DFT results

Task: estimate the r2SCAN meta-GGA result for substitutional Bi on the Si site at the 90° Shockley partial dislocation in Si (silicon) in Fd-3m, cubic (Burgers vector 1/6⟨112⟩, line along ⟨110⟩, glide plane (111), core structure: glide set, with the single-period reconstruction, one defect per 15.4 Å of line).
Answer: distance from Bi to its nearest atom (in the bulk, charge +1) 2.62 Å and Löwdin charge of Bi (in the bulk, charge +1) 0.31 e

Q: What does DFT (PBEsol) give for W-site Bi at an edge dislocation with b ∥ ⟨100⟩ in W (tungsten) in Im-3m, cubic (b = ⟨100⟩, line direction ⟨011⟩, slip plane (011), defect spacing of 8.9 Å along the line)?
A: The distance from Bi to its nearest atom (at the core) is 2.68 Å, the Löwdin charge of Bi (at the core) is -0.06 e, the distance of its best site from the core's centre is 1.5 Å and the excess Voronoi volume of its best site in the clean core is 24.5 %.

Q: What does r2SCAN meta-GGA give for an Bi atom inserted into amorphous La2O3 (charge state q = +5, lowest-energy site per supercell, averaged over supercells) (remark: this method missed its lab check; a learned potential made the glass; charge or spin leaves the guest in some cells)?
A: The distance from Bi to its nearest atom is 2.07 Å.